Simulation summary

Hg4STe3 [Amm2]; r2SCAN (remark: doubtful: two programs disagree under PBEsol); average volume per atom: 33.0 Å³ per atom
Sr2AlTaO6 (strontium aluminum tantalate) [C2/m]; PBEsol; average volume per atom: 11.7 Å³ per atom